Computed values

CuAlP2Se6 monolayer with the CuInP2S6 prototype structure, in a form that is antipolar, with alternate rows of cells reversed, on the polar form's lattice by r2SCAN+rVV10 (remark: not checked against measurements) => energy relative to the polar form -76.4 meV per 10-atom cell
CuAlP2S6 monolayer with the CuInP2S6 prototype structure, in a form with no polar shift, on the polar form's lattice by HSE06 on r2SCAN+rVV10 geometries (remark: not checked against measurements) => energy relative to the polar form 143.46 meV per 10-atom cell
a CuInP2S6-type monolayer of CuGaP2S6, in a form with no polar shift, on the polar form's lattice by DFT (LDA) (remark: not checked against measurements) => energy relative to the polar form 165.51 meV per 10-atom cell
CuLaP2S6 monolayer with the CuInP2S6 prototype structure, in a form with no polar shift, on the polar form's lattice by r2SCAN+rVV10 (remark: not checked against measurements) => energy relative to the polar form 264.46 meV per 10-atom cell
a CuInP2S6-type monolayer of CuBiP2S6, in a form with no polar shift, on the polar form's lattice by r2SCAN+rVV10 (remark: not checked against measurements) => energy relative to the polar form 249.23 meV per 10-atom cell